Calculated properties

| Compound | Space group | System | Theory | Remark | Result |
|---|---|---|---|---|---|
| alpha-cristobalite SiO₂ (101) surface carrying 4.9 × 10¹⁴ single silanols/cm² | - | band of the rock of CH2 bonded to C and N (mixed with the rock of CH3 bonded to C; one mode per cell) at the reacting site before the step O-Hf(NEtMe)(OH)2* + H2O → O-Hf(OH)3* + HNEtMe (earlier: Hf(NEtMe)4 binds at O-H and loses NEtMe as HNEtMe, then H2O replaces the grafted group's NEtMe with OH, releasing HNEtMe (twice)), simulation cell of 1.6 nm² | r2SCAN+rVV10 | not checked against measurements | infrared intensity per cell for polarization perpendicular to the surface 2.5 km/mol |
| ditungsten carbide | P-31m | vacancy-mediated In diffusion, substitutional on the W site, paired with V_W | PBEsol on r2SCAN geometries | not checked against measurements; activation energies built on it missed their lab check | barrier to migration parallel to the (001) plane 3.74 eV; upper bound on the 3D migration barrier 3.92 eV; E_saddle,max (solute hops) − E_min (solute–vacancy pair) 3.74 eV |
| reaction Ir(MeCp)(cod)* → Ir(cyclo[CCH2CH2CHCHCH2CH2CH])(MeCp)* + H* on Ir(211) precovered with 7.7 NH per nm² | - | 1.82 nm² cell, cod: 1,5-cyclooctadiene | r2SCAN+rVV10//rev-vdW-DF2 | the same calculation in rev-vdW-DF2 missed its lab check on clean surfaces' barriers; any barrier to entering the layer is left out; DFT didn't follow the whole path | saddle-point energy with respect to the gaseous reactant -0.89 eV |
| the gas-phase addition CrO2Cl2 + NH3 → Cr(NH2O)(OH)Cl2 | - | - | r2SCAN-D4 on a saddle from the learned potential OrbMol-v2 | not checked against measurements; DFT didn't confirm this saddle | ΔEel(separated reactants → TS) for step 2 of 2 on the singlet potential energy surface 142.4 kJ/mol |
| carbon | Fd-3m | Ge–Mg defect pair (Ge_C–Mg_C), charge +1, spin 1/2, about Cs symmetry, nucleus: C with 4 C at 1.52 to 1.55 Å, 2.31 Å from the atom with the most spin, mean of 2 alike | DD-PBE0 on HSE06 geometries | - | ¹³C Fermi contact term a 16.5 MHz; dipolar ¹³C hyperfine coupling constant T (A∥ = a_iso + 2T) 4.99 MHz; N↑ − N↓ in the atom's Voronoi cell 0.034 electrons |
| gaseous Ta(NtBu)(OH)2 | - | name: (tert-butylimido)dihydroxotantalum | binary-encounter-Bethe (BEB) theory on G0W0 levels//ωB97X-D3(BJ) | not checked against measurements | total electron ionization cross section at 8 eV 0.0804 Å²; total electron ionization cross section at 10 eV 0.643 Å²; total electron ionization cross section at 12 eV 1.49 Å²; total electron ionization cross section at 15 eV 4.15 Å²; total electron ionization cross section at 20 eV 9.38 Å²; total electron ionization cross section at 30 eV 16.6 Å² |
| surface step SiH₃Cl* → SiH₂Cl* + H* on the Ni termination of δ-Ni₂Si(100) (cell axes b < a < c) covered beforehand with 5.7 CO per nm² | - | A = 1.05 nm² | rev-vdW-DF2 | this method missed its lab check on clean surfaces' barriers; the layer rearranges into a higher form than its reference, and a lower one may exist; it may split as it lands | forward barrier Ea,fwd, referenced to the adsorbed reactant 0.04 eV |
| HfO₂(001) (monoclinic, aminated, 3.8 bridging NH₂ + 3.8 bridging OH per nm²) | - | C atom (in C6O6W; bonded to O and W; C-O 1.15 Å, C-W 2.02 Å) of reacted W(CO)6 (turned into C6H2NO6W (with NH2 from the slab, on Hf)), adsorbed at a surface density of 0.95 × 10¹⁴ per cm² | HSE06 ΔSCF on r2SCAN+rVV10 geometries | its lab check passed, but had no case like this; the surface is metastable, as it has a lower form; other products may be lower | binding energy Eb of the carbon 1s level with respect to the vacuum level of the surface without adsorbates (calibrated to one measured line) 291.26 eV |
| clean Pt(111) | - | C atom (bonded to 2 H, C and S) of intact adsorbed EtSH, adsorbed at a surface density of 0.94 × 10¹⁴ per cm² | RPBE ΔSCF on r2SCAN+rVV10 geometries | its lab check passed, but had no case like this | C 1s binding energy (referenced to the Fermi level, calibrated to one measured line) 284.88 eV |
| aluminum nitride | P6₃mc | cleavage fracture on a (10-10) plane decorated with Si_Al substitutional defects, wurtzite, 1.62 Si atoms/nm² (1 per 4 primitive surface cells), charge-neutral supercell, cleaved across an interlayer spacing of 1.79 Å, both faces terminated by Al and N | r2SCAN+rVV10 on r2SCAN geometries | not checked against measurements | change in rigid work of separation per Si atom relative to the pure crystal -2.84 eV; rigid-block cohesive strength estimated at the separation of maximum traction in r2SCAN 42.0 GPa; relative shift of the maximum traction from the pure-crystal value, estimated at the opening of maximum traction in r2SCAN -7.4 % |
| interstitial hydrogen in amorphous indium tin zinc oxide (In:Sn:Zn = 3:1:2) | - | 145-atom model no. 2 | r2SCAN meta-GGA | a learned potential made the glass; not checked against measurements; the RPA puts such levels lower in energy | (+1/-1) CTL below the CBM (minimum-energy site for each charge, hydridic H only at -1) -1.30 eV; E_CBM − ε(+1/-1), each charge state in its own ground-state site -0.91 eV |
| Ru_4 cluster on monolayer MoTe₂ | - | best structure from the search, no reaction with the substrate | HSE06+D3(BJ)//r2SCAN+rVV10 | the same calculation in r2SCAN+rVV10 missed its lab check; an atom lies within the surface; includes the cost of raising sunken adatoms to the surface; rests on an intact structure that is metastable against reacting with the surface; the program warned about an electronic state; the flat form isn't level | cluster binding energy per atom vs. separated adatoms on the surface (positive = bound) -0.58 eV |
| substitutional S replacing one Si atom at a depth of 5.1 Å beneath the Si-terminated C49-TiSi₂(021) surface | - | axes a < c < b | rev-vdW-DF2 | this method missed its lab check on pure metals; the real surface would probably be partly covered by its own adatoms | E_sub (S from H₂S(g) − H₂(g), Si to Si(s)) 0.30 eV |
| amorphous In₂O₃ (a-In₂O₃) | - | O atom (bonded to 3 In; 3.06 Å from the defect) at an O vacancy (charge +2; the missing O was bonded to 3 In; nearest metals In at 2.3 Å, In at 2.3 Å, In at 2.6 Å, In at 3.0 Å and In at 3.5 Å) | LAK on r2SCAN geometries | such values missed their lab check; a learned potential made the glass; includes a lasting rearrangement of the glass | ¹⁷O quadrupole coupling C_Q (eQV_zz/h) 2.94 MHz |
| wurtzite AlN co-doped with Zn (8.33% of cation sites) and Zr (8.33% of cation sites) | - | (0001) epitaxial film, biaxial strain of -3%, alloy modelled by one Al₄₀Zn₄Zr₄N₄₈ SQS, spatially uniform P reversal passing through hexagonal BN-like layers | HSE06 on r2SCAN+rVV10 geometries | - | computed energy band gap (at the transition state) 3.15 eV |
| Cu3Al | Pmmn | free-standing 0.47 nm diameter [100] nanowire, with the a axis shorter than b, 6 atoms per repeat, as Al2Cu4, 300 K, current along the wire | PBEsol on rescaled r2SCAN geometries | not checked against measurements | ballistic conductance Gb 4.09 G₀; area-normalized ballistic conductance 1.85 ×10¹⁵ S/m²; ballistic conductance per unit area relative to bulk 1.75; fraction of bulk conductivity at the same constant scattering time 1.71 |
| single platinum adatom at the B-type step edge, with its triangular microfacet, on ruthenium (0001) | - | - | GGA-PBEsol | - | adatom energy at the step bottom relative to the terrace -0.850 eV |
| HCOOH* → CHOH* + O* on Rh(111) precovered with 1.3 hfac nm⁻² | - | 1.57 nm² cell, hfac: hexafluoroacetylacetonate | RPBE//rev-vdW-DF2 | the barrier may be too high, as the path starts above the reactants' lowest state; the clean surface's value is doubtful; the clean surface's cell may differ in width | transition-state destabilization relative to the clean surface, both energies referenced to the gas (positive = less stable) 0.01 eV |
| C-type yttria | - | Ge–Hf defect pair (Ge_Y–Hf_Y), charge 0, on the Y site with 6 O at 2.28 Å and the Y site with 6 O at 2.25 to 2.33 Å, atom: Hf with 6 O at 2.00 to 2.28 Å, part of the defect | r2SCAN ΔSCF | such values missed their lab check, which had only other elements; the frozen core may make Hf's shifts 10 to 20% too large | Hf 4f core-level shift with respect to Hf_Y in the +1 charge state -0.68 eV; Hf 4f BE shift due to initial-state effects, relative to the Hf-on-Y defect at q = +1 -0.64 eV; final-state component of the Hf 4f CLS (vs. Hf_Y with q = +1) -0.04 eV |
| polar orthorhombic (Pca21) Hf₀.₅Zr₀.₅O₂ with Ag on 6.25% of the cation sites and compensating vacancies on 4.69% of the O sites | - | zero pressure, one Hf₁₅Zr₁₅Ag₂O₆₁ SQS | r2SCAN+rVV10 | - | cell volume divided by the number of cation sites 33.67 Å^3; average anion off-centring along the polar direction, relative to the fluorite sites 0.226 angstrom |
| c-boron nitride | - | Si–vacancy defect pair (Si_B–Va_B), charge 0, spin 1, about Cs symmetry, nucleus: B with 4 N at 1.53 to 1.58 Å, 1.53 Å from the atom with the most spin, mean of 2 alike | PBEsol on HSE06 geometries | - | a_iso(¹¹B) -6.97 MHz; dipolar hyperfine coupling T of ¹¹B (A∥ = a_iso + 2T) 1.34 MHz; ¹¹B quadrupolar coupling constant CQ 0.36 MHz; N↑ − N↓ in the atom's Voronoi cell 0.000 electrons |
| non-crystalline AlOF | - | ligand transfer F* + B(CH3)3 → CH3* + BF(CH3)2, which hands CH3 to a top Al atom (originally bonded to 4 F and 2 O), cell area 1.39 nm² | RPBE//r2SCAN+rVV10 | r2SCAN+rVV10 missed its lab check on barriers; one site of one small amorphous model; the starting site has a lower form | activation energy Ea, referenced to the adsorbed state 1.63 eV; transition-state energy relative to the separated reactants 2.18 eV; ETS − E_products(ads) 0.17 eV |
| surface reaction CH₃NC(CH₃)O* + O* ⟶ CH₃C(O)NCH₂* + OH* on the Ni(111) slab | - | - | optB88-vdW//rev-vdW-DF2 | the same calculation in rev-vdW-DF2 missed its lab check; the program warned about an electronic state | activation barrier from reactants adsorbed at infinite separation 1.43 eV |
| HfI₄/HfSi(210) adsorption system (Si-terminated surface, crystal axes chosen so that b < c < a) | - | - | detailed balance with unit sticking on rev-vdW-DF2 | this method missed its lab check on binding energies | log10 k_des (s⁻¹) at 200 °C -17.8; log10 k_des (s⁻¹) at 300 °C -11.7; log10 k_des (s⁻¹) at 400 °C -7.4 |
| nickel monosilicide | Pnma | bound I–vacancy pair, with the vacancy on the Ni site, | r2SCAN meta-GGA | not checked against measurements; the lowest interstitial has a host atom off its site, which may take a high barrier to reach; the small cell strains the interstitial, raising its energy | log₁₀ cv for 50% I trapping at 100 °C (cv in vacancies per host atom) -30.2; log₁₀ cv for 50% I trapping at 400 °C (cv in vacancies per host atom) -16.8; log₁₀ cv for 50% I trapping at 800 °C (cv in vacancies per host atom) -10.6 |
| gaseous RhFCl2 | - | name: dichlorofluororhodium | G0W0@ωB97X-D3(BJ)//ωB97X-D3(BJ) | not checked against measurements | binding energy of occupied level 1, counted from the highest, with levels of like energy grouped 10.7 eV; binding energy of occupied level 2, counted from the highest, with levels of like energy grouped 10.8 eV; binding energy of occupied level 3, counted from the highest, with levels of like energy grouped 11.2 eV; binding energy of occupied level 4, counted from the highest, with levels of like energy grouped 11.2 eV; binding energy of occupied level 5, counted from the highest, with levels of like energy grouped 11.7 eV; binding energy of occupied level 6, counted from the highest, with levels of like energy grouped 11.7 eV |
| 4H-SiC | P63mc | Be on Si's site next to Be on Si's site, 4H polytype, charge -1, spin 1/2, on the hexagonal site of Si and the hexagonal site of Si, about C1 symmetry, nucleus: Si with 4 C at 1.86 to 1.90 Å, 1.86 Å from the atom with the most spin | PBEsol on HSE06 geometries | the isotropic part lacks core polarization | ²⁹Si Fermi contact term 13.6 MHz; A_dip(²⁹Si) (A∥ = A_iso + 2A_dip) 0.34 MHz |
| gaseous ZnCl2 | - | name: zinc dichloride | binary-encounter-Bethe (BEB) theory on G0W0 levels//ωB97X-D3(BJ) | not checked against measurements | position of the maximum in the electron ionisation cross-section 76 eV |
| amorphous InGaZnO4 with 6.9 OH per nm² | - | band of the W-F stretch of F bonded to W (one mode per cell) at the reacting site after the step O-WF5* + H2O → O-WF4(OH)* + HF (earlier: WF6 binds at O-H and loses F as HF), 1.2 nm² cell | rev-vdW-DF2 | not checked against measurements; one small patch, and a learned potential made the glass; the product may have lower forms | infrared intensity per cell for polarization perpendicular to the surface 34 km/mol |
| Al(N(CH3)2)3 adsorbed on Al-terminated θ-CuAl2(001) precovered with 2.2 hfac per nm² | - | 1.83 nm² cell, hfac: hexafluoroacetylacetonate | r2SCAN+rVV10//rev-vdW-DF2 | the same calculation in rev-vdW-DF2 missed its lab check on clean surfaces; the surface itself rearranges; the layer rearranges into a higher form than its reference, and a lower one may exist; the layer has a lower arrangement that the search missed; the search may have missed a lower arrangement of the layer; it binds differently on the clean surface | ΔΔE_ads vs. clean surface (positive = weaker binding) 1.15 eV |
| oxygen vacancy in amorphous mixed In–W oxide, metal ratio In:W = 14:1 | - | mean across sites | HISS | a learned potential made the glass; not checked against measurements | lowest single-hop migration barrier of the vacancy in charge state +2 0.62 eV |
| a free-standing (-111) film of 6 cation layers cut from monoclinic (P21/c) HfO2 | - | with 2 H2O taken up on each face, doped with 2 Y for Hf and 1 O vacancy per 44 Å² cell, dopants in the second cation layer | r2SCAN+rVV10 | not checked against measurements; sensitive to the arrangement of H | change in the vacuum level difference across the slab relative to the undoped slab (surface closer to the dopants minus surface farther away) -0.08 eV |